PBE0-D3(BJ)//ωB97X-D3(BJ) gives the gas-phase dissociative electron attachment e⁻ + Ge(NH2)(dmamp) → Ge(dmamp)⁻ (rearranged) + NH2 (dmamp: 1-dimethylamino-2-methyl-2-propoxo) (remark: not checked against measurements) a thermochemical threshold energy at 0 K of 3.20 eV. ωB97M-V//ωB97X-D3(BJ) predicts that the gas-phase ion-pair formation e⁻ + AlMe(NMe2)2 → AlMe(NMe2)⁻ + NMe2⁺ (rearranged) + e⁻ (remark: not checked against measurements) has a thermochemical threshold energy at 0 K of 8.69 eV. ωB97M-V//ωB97X-D3(BJ) predicts that the gas-phase dissociative electron attachment e⁻ + Si(OMe)3(acac) → Si(OMe)2(acac) + OCH3⁻ (acac: acetylacetonato) (remark: not checked against measurements) has a thermochemical threshold energy at 0 K of 1.56 eV. PBE0-D3(BJ)//ωB97X-D3(BJ) gives the gas-phase dissociative ionization e⁻ + NbPhCl4 → NbCl4⁺ + Ph + 2 e⁻ (remark: not checked against measurements) a thermochemical threshold energy at 0 K of 9.85 eV. CCSD(T)//ωB97X-D3(BJ) predicts that the gas-phase ion-pair formation e⁻ + ScH(NMe2)2 → ScH(NMe2)⁻ + NMe2⁺ (rearranged) + e⁻ (remark: not checked against measurements; spin-contaminated) has a thermochemical threshold energy at 0 K of 9.02 eV. ωB97M-V//ωB97X-D3(BJ) gives the gas-phase dissociative ionization e⁻ + Sn(NMe2)4 → Sn(NMe2)3 + NMe2⁺ (rearranged) + 2 e⁻ (remark: not checked against measurements) a thermochemical threshold energy at 0 K of 8.18 eV. B2GP-PLYP-D3(BJ)//ωB97X-D3(BJ) predicts that the gas-phase dissociative electron attachment e⁻ + Ti(tBu)(OMe)3 → Ti(tBu)(OMe)2 + OCH3⁻ (remark: not checked against measurements) has a thermochemical threshold energy at 0 K of 3.19 eV. r²SCAN-D4//ωB97X-D3(BJ) gives the gas-phase ion-pair formation e⁻ + Y(NEtMe)2(OH) → Y(NEtMe)2⁺ (rearranged) + OH⁻ + e⁻ (remark: not checked against measurements) a thermochemical threshold energy at 0 K of 8.46 eV. B2GP-PLYP-D3(BJ)//ωB97X-D3(BJ) predicts that the gas-phase dissociative ionization e⁻ + As(NEtMe)2(OH) → As(NEtMe)(OH) + NEtMe⁺ (rearranged) + 2 e⁻ (remark: not checked against measurements) has a thermochemical threshold energy at 0 K of 7.74 eV. ωB97M-V//ωB97X-D3(BJ) gives the gas-phase dissociative electron attachment e⁻ + SbCl2(OSiMe3) → SbCl2⁻ + OSiMe3 (remark: not checked against measurements; a ground state's spin is unsure) a thermochemical threshold energy at 0 K of 1.95 eV. B2GP-PLYP-D3(BJ)//ωB97X-D3(BJ) predicts that the gas-phase ion-pair formation e⁻ + Mg(OH)(acac) → Mg(acac)⁺ + OH⁻ + e⁻ (acac: acetylacetonato) (remark: not checked against measurements) has a thermochemical threshold energy at 0 K of 9.10 eV. r²SCAN-D4//ωB97X-D3(BJ) gives the gas-phase dissociative ionization e⁻ + NiH(dmamp) → NiH + dmamp⁺ (rearranged) + 2 e⁻ (dmamp: 1-dimethylamino-2-methyl-2-propoxo) (remark: not checked against measurements) a thermochemical threshold energy at 0 K of 8.76 eV.